Computed values

Crystal  Space group  Functional  Result
tetragonal BaMgRhZn<sub>2</sub>  P4/mmm, No. 123  DFT-r2SCAN  modulus of the zinc nuclear quadrupole coupling e²Qq/h 35.1 MHz; frequency of the uppermost Zn NQR line 10.5 MHz
orthorhombic Cu<sub>2</sub>GeS<sub>2</sub>Se<sub>2</sub>Zn  Pmn2<sub>1</sub>, No. 31  DFT-r2SCAN  modulus of the zinc nuclear quadrupole coupling e²Qq/h 3.64 MHz; frequency of the uppermost Zn NQR line 1.08 MHz; principal EFG component V<sub>zz</sub> at the Ge site 0.88 ×10²¹ V/m²; (V<sub>xx</sub> − V<sub>yy</sub>)/V<sub>zz</sub> at the Ge site 0.81; modulus of the germanium nuclear quadrupole coupling e²Qq/h 4.15 MHz; frequency of the uppermost Ge NQR line 0.654 MHz
SrMnO(BO3)  Pnma  r2SCAN+U  modulus of the manganese nuclear quadrupole coupling e²Qq/h 34.3 MHz; frequency of the uppermost Mn NQR line 9.55 MHz; principal EFG component V<sub>zz</sub> at the B site 2.66 ×10²¹ V/m²; (V<sub>xx</sub> − V<sub>yy</sub>)/V<sub>zz</sub> at the B site 0.11; modulus of the boron nuclear quadrupole coupling e²Qq/h 2.61 MHz; frequency of the uppermost B NQR line 1.31 MHz
orthorhombic In<sub>2</sub>NiYb  Cmcm, No. 63  DFT-r2SCAN  modulus of the indium nuclear quadrupole coupling e²Qq/h 165 MHz; frequency of the uppermost In NQR line 27.2 MHz
BaSrMgPd  R3m  r2SCAN+rVV10  modulus of the strontium nuclear quadrupole coupling e²Qq/h 3.77 MHz; frequency of the uppermost Sr NQR line 0.629 MHz; principal EFG component V<sub>zz</sub> at the Mg site 1.94 ×10²¹ V/m²; (V<sub>xx</sub> − V<sub>yy</sub>)/V<sub>zz</sub> at the Mg site 0.00; modulus of the magnesium nuclear quadrupole coupling e²Qq/h 9.35 MHz; frequency of the uppermost Mg NQR line 2.80 MHz
LaCeO2Cl2  P4mm  r2SCAN+U  modulus of the oxygen nuclear quadrupole coupling e²Qq/h 0.266 MHz; frequency of the uppermost O NQR line 0.076 MHz
trigonal O<sub>6</sub>PaPbW  P-31c, No. 163  DFT-r2SCAN  modulus of the oxygen nuclear quadrupole coupling e²Qq/h 1.64 MHz; frequency of the uppermost O NQR line 0.475 MHz
tetragonal Hf<sub>2</sub>Nb<sub>2</sub>Zn  I4/mmm, No. 139  DFT-r2SCAN  modulus of the niobium nuclear quadrupole coupling e²Qq/h 39.3 MHz; frequency of the uppermost Nb NQR line 6.55 MHz; principal EFG component V<sub>zz</sub> at the Zn site -1.12 ×10²¹ V/m²; (V<sub>xx</sub> − V<sub>yy</sub>)/V<sub>zz</sub> at the Zn site 0.00; modulus of the zinc nuclear quadrupole coupling e²Qq/h 3.29 MHz; frequency of the uppermost Zn NQR line 0.988 MHz
monoclinic ClF<sub>4</sub>LiNp  C2/m, No. 12  r2SCAN+U  modulus of the chlorine nuclear quadrupole coupling e²Qq/h 9.64 MHz; frequency of the uppermost Cl NQR line 5.07 MHz
hexagonal AlPdZr  P-62m, No. 189  DFT-r2SCAN  modulus of the aluminum nuclear quadrupole coupling e²Qq/h 2.88 MHz; frequency of the uppermost Al NQR line 0.801 MHz
orthorhombic TaZn  Cmme, No. 67  DFT-r2SCAN  modulus of the zinc nuclear quadrupole coupling e²Qq/h 9.25 MHz; frequency of the uppermost Zn NQR line 2.74 MHz
Rh2FeAl  P4/mmm  DFT-r2SCAN  modulus of the aluminum nuclear quadrupole coupling e²Qq/h 1.36 MHz; frequency of the uppermost Al NQR line 0.409 MHz
orthorhombic La<sub>2</sub>MoN<sub>3</sub>  Immm, No. 71  DFT-r2SCAN  modulus of the molybdenum nuclear quadrupole coupling e²Qq/h 12.1 MHz; frequency of the uppermost Mo NQR line 3.58 MHz
monoclinic C<sub>12</sub>H<sub>16</sub>CaK<sub>2</sub>N<sub>12</sub>O<sub>16</sub>  C2/m, No. 12  r2SCAN+rVV10  modulus of the calcium nuclear quadrupole coupling e²Qq/h 1.80 MHz; frequency of the uppermost Ca NQR line 0.385 MHz
tetragonal strontium zirconium trioxide  P4mm, No. 99  DFT-r2SCAN  modulus of the zirconium nuclear quadrupole coupling e²Qq/h 2.62 MHz; frequency of the uppermost Zr NQR line 0.786 MHz
rhombohedral CrSe<sub>8</sub>Ti<sub>3</sub>  R-3m, No. 166  r2SCAN+rVV10  modulus of the titanium nuclear quadrupole coupling e²Qq/h 14.0 MHz; frequency of the uppermost Ti NQR line 3.00 MHz
orthorhombic barium titanium selenide  Cmc2<sub>1</sub>, No. 36  r2SCAN+rVV10  modulus of the titanium nuclear quadrupole coupling e²Qq/h 16.0 MHz; frequency of the uppermost Ti NQR line 3.39 MHz
sodalite-type Al<sub>6</sub>Ca<sub>4</sub>O<sub>12</sub>Te  -  DFT-r2SCAN  modulus of the aluminum nuclear quadrupole coupling e²Qq/h 3.77 MHz; frequency of the uppermost Al NQR line 1.13 MHz; principal EFG component V<sub>zz</sub> at the O site 2.35 ×10²¹ V/m²; (V<sub>xx</sub> − V<sub>yy</sub>)/V<sub>zz</sub> at the O site 0.49; modulus of the oxygen nuclear quadrupole coupling e²Qq/h 1.45 MHz; frequency of the uppermost O NQR line 0.418 MHz
monoclinic CrHfZn<sub>11</sub>  C2/m, No. 12  DFT-r2SCAN  modulus of the chromium nuclear quadrupole coupling e²Qq/h 4.02 MHz; frequency of the uppermost Cr NQR line 2.15 MHz
rhombohedral Ba<sub>2</sub>CaGa<sub>2</sub>  R-3m, No. 166  DFT-r2SCAN  modulus of the calcium nuclear quadrupole coupling e²Qq/h 0.391 MHz; frequency of the uppermost Ca NQR line 0.084 MHz; principal EFG component V<sub>zz</sub> at the Ga site -5.59 ×10²¹ V/m²; (V<sub>xx</sub> − V<sub>yy</sub>)/V<sub>zz</sub> at the Ga site 0.00; modulus of the gallium nuclear quadrupole coupling e²Qq/h 23.1 MHz; frequency of the uppermost Ga NQR line 11.5 MHz
tetragonal CuGa<sub>2</sub>NaSe<sub>4</sub>  I-4, No. 82  DFT-r2SCAN  modulus of the copper nuclear quadrupole coupling e²Qq/h 16.2 MHz; frequency of the uppermost Cu NQR line 8.11 MHz; principal EFG component V<sub>zz</sub> at the Se site -27.0 ×10²¹ V/m²; (V<sub>xx</sub> − V<sub>yy</sub>)/V<sub>zz</sub> at the Se site 0.54
SrMn(SO4)2  R-3  r2SCAN+U  modulus of the manganese nuclear quadrupole coupling e²Qq/h 9.50 MHz; frequency of the uppermost Mn NQR line 2.85 MHz; principal EFG component V<sub>zz</sub> at the S site -0.33 ×10²¹ V/m²; (V<sub>xx</sub> − V<sub>yy</sub>)/V<sub>zz</sub> at the S site 0.00; modulus of the sulfur nuclear quadrupole coupling e²Qq/h 0.551 MHz; frequency of the uppermost S NQR line 0.275 MHz
monoclinic InMg<sub>4</sub>Ni  C2/c, No. 15  DFT-r2SCAN  modulus of the indium nuclear quadrupole coupling e²Qq/h 75.7 MHz; frequency of the uppermost In NQR line 12.2 MHz
trigonal Ge<sub>2</sub>MgPd<sub>2</sub>Sr  P-3m1, No. 164  DFT-r2SCAN  modulus of the magnesium nuclear quadrupole coupling e²Qq/h 6.88 MHz; frequency of the uppermost Mg NQR line 2.06 MHz; principal EFG component V<sub>zz</sub> at the Pd site 2.60 ×10²¹ V/m²; (V<sub>xx</sub> − V<sub>yy</sub>)/V<sub>zz</sub> at the Pd site 0.00; modulus of the palladium nuclear quadrupole coupling e²Qq/h 41.4 MHz; frequency of the uppermost Pd NQR line 12.4 MHz